Formula & Method & Remark & d(Mo–N) in the adsorbate [Å] & d(N–H) in the adsorbate [Å] & Length of the longest Mo-O bond within the adsorbed species [Å] \\
\hline
adsorbed MoO$_2$(HCl)(NH)Cl on β-phase Mo$_2$N(001) with a mixed Mo–N termination & rev-vdW-DF2 & some starts fell apart, so it may be short-lived & 1.97 & 1.02 & 1.96 \\